Computed values

Q: What does PET-OMat-S (machine-learned potential) give for cubic Ni2AuIn (Fm-3m)?
A: The volume is 15 Å³ per atom.